According to harmonic transition-state theory on RPBE//rev-vdW-DF2, decomposition of adsorbed CCHCHCC to adsorbed CCHCHC and adsorbed atomic carbon on the Ru(10-11) surface has a log10 of the forward rate constant in s⁻¹ (200 °C) of 3.6, a log10 of the forward rate constant in s⁻¹ (300 °C) of 5.2, a log10 of the forward rate constant in s⁻¹ (400 °C) of 6.4 and a log10 of the backward rate constant in s⁻¹ (300 °C, per site at unit coverages) of -2.8. According to harmonic transition-state theory on rev-vdW-DF2, the reaction SiI2OH* → SiI2* + OH* on Si-terminated Mo3Si(110) (remark: this method missed its lab check on barriers) has a log10 of the forward rate constant in s⁻¹ (200 °C) of 1.7, a log10 of the forward rate constant in s⁻¹ (300 °C) of 3.6, a log10 of the forward rate constant in s⁻¹ (400 °C) of 4.9 and a log10 of the backward rate constant in s⁻¹ (300 °C, per site at unit coverages) of 6.5. At the harmonic transition-state theory on r2SCAN+rVV10//rev-vdW-DF2 level, the elementary step Al(CH3CH(CH2)CH3)2Cl* → Al(CH3CH(CH2)CH3)2* + Cl* over the Al–Ir-terminated (110) surface of IrAl (remark: the same calculation in rev-vdW-DF2 missed its lab check on barriers; an adsorbate has partly split; the saddle has no imaginary mode on a rigid slab; the saddle is mainly another motion than the bond's breaking) shows a log10 of the forward rate constant in s⁻¹ (200 °C) of 11.1, a log10 of the forward rate constant in s⁻¹ (300 °C) of 11.3 and a log10 of the forward rate constant in s⁻¹ (400 °C) of 11.5. According to harmonic transition-state theory on RPBE//rev-vdW-DF2, the reaction Ni(CH2CHCH2)(Cp)* → Ni(CH2CHCH)(Cp)* + H* on Al/Ni-terminated NiAl(110) precovered with 2.1 CH2CHCH2 per nm² (0.94 nm² cell) (remark: may be too fast, as any rise to the separated fragments isn't counted; the reactant is unbound in this method, so this means little) has a log10 of the forward rate constant in s⁻¹ (200 °C) of -2.2, a log10 of the forward rate constant in s⁻¹ (300 °C) of 0.4 and a log10 of the forward rate constant in s⁻¹ (400 °C) of 2.2. According to harmonic transition-state theory on r2SCAN+rVV10//rev-vdW-DF2, the reaction CoCp(CO)* → Co(CO)* + (Cp)* on Co/Si-terminated CoSi(100) (remark: the same calculation in rev-vdW-DF2 missed its lab check on barriers; the slab's lower magnetic state isn't used) has a log10 of the forward rate constant in s⁻¹ (200 °C) of -1.1, a log10 of the forward rate constant in s⁻¹ (300 °C) of 1.5 and a log10 of the forward rate constant in s⁻¹ (400 °C) of 3.3. According to harmonic transition-state theory on r2SCAN+rVV10//rev-vdW-DF2, (CH3)3CN* → CH3C(CH2)(CH3)N* + H* on the Si-terminated Mo5Si3(110) surface (remark: the same calculation in rev-vdW-DF2 missed its lab check on barriers; the barrier may be too low, as DFT didn't follow the whole path) has a log10 of the forward rate constant in s⁻¹ (200 °C) of -4.8, a log10 of the forward rate constant in s⁻¹ (300 °C) of -1.9, a log10 of the forward rate constant in s⁻¹ (400 °C) of 0.2 and a log10 of the backward rate constant in s⁻¹ (300 °C, per site at unit coverages) of -2.0. According to harmonic transition-state theory on optB88-vdW//rev-vdW-DF2, the surface dissociation step Ti(NH3)F4* + * → Ti(NH2)F4* + H* on N/Ti-terminated TiN(100) (remark: the same calculation in rev-vdW-DF2 missed its lab check on barriers) has a log10 of the forward rate constant in s⁻¹ (200 °C) of -2.8, a log10 of the forward rate constant in s⁻¹ (300 °C) of -0.3, a log10 of the forward rate constant in s⁻¹ (400 °C) of 1.5 and a log10 of the backward rate constant in s⁻¹ (300 °C, per site at unit coverages) of 2.9. According to harmonic transition-state theory on rev-vdW-DF2, the O-transfer step from adsorbed CH3C(O)O to the Ir(211) surface, CH3C(O)O* → CH3CO* + O* (remark: this method missed its lab check on barriers) has a log10 of the forward rate constant in s⁻¹ (200 °C) of -1.2, a log10 of the forward rate constant in s⁻¹ (300 °C) of 1.1, a log10 of the forward rate constant in s⁻¹ (400 °C) of 2.7 and a log10 of the backward rate constant in s⁻¹ (300 °C, per site at unit coverages) of 0.1. According to harmonic transition-state theory on optB88-vdW//rev-vdW-DF2, SiHF* → SiH* + F* on the Si-terminated TaSi2(10-12) surface (remark: the same calculation in rev-vdW-DF2 missed its lab check on barriers; the surface itself rearranges) has a log10 of the forward rate constant in s⁻¹ (200 °C) of 6.0, a log10 of the forward rate constant in s⁻¹ (300 °C) of 7.2, a log10 of the forward rate constant in s⁻¹ (400 °C) of 8.1 and a log10 of the backward rate constant in s⁻¹ (300 °C, per site at unit coverages) of 7.7. According to harmonic transition-state theory on optB88-vdW//rev-vdW-DF2, the H-transfer step from adsorbed CHCHCHCHCH to the Co(0001) surface, CHCHCHCHCH* → CHCHCHCHC* + H* (remark: the same calculation in rev-vdW-DF2 missed its lab check on barriers) has a log10 of the forward rate constant in s⁻¹ (200 °C) of 10.5, a log10 of the forward rate constant in s⁻¹ (300 °C) of 11.1, a log10 of the forward rate constant in s⁻¹ (400 °C) of 11.4 and a log10 of the backward rate constant in s⁻¹ (300 °C, per site at unit coverages) of 8.7. According to harmonic transition-state theory on optB88-vdW//rev-vdW-DF2, the reaction MoONCl* + H* → MoON* + HCl* on Mo/N-terminated β-Mo2N(001) (remark: the same calculation in rev-vdW-DF2 missed its lab check on barriers; only an estimate, as no saddle converged) has a log10 of the forward rate constant in s⁻¹ (200 °C, per site at unit coverages) of -13.9, a log10 of the forward rate constant in s⁻¹ (300 °C, per site at unit coverages) of -9.1, a log10 of the forward rate constant in s⁻¹ (400 °C, per site at unit coverages) of -5.8 and a log10 of the backward rate constant in s⁻¹ (300 °C, per site at unit coverages) of 10.4. At the harmonic transition-state theory on rev-vdW-DF2 level, the H-transfer step from adsorbed CH2CH to the Rh(111) surface, CH2CH* → C2H2* + H* (remark: this method missed its lab check on barriers) shows a log10 of the forward rate constant in s⁻¹ (200 °C) of 11.4, a log10 of the forward rate constant in s⁻¹ (300 °C) of 11.7, a log10 of the forward rate constant in s⁻¹ (400 °C) of 11.9 and a log10 of the backward rate constant in s⁻¹ (300 °C, per site at unit coverages) of 7.3.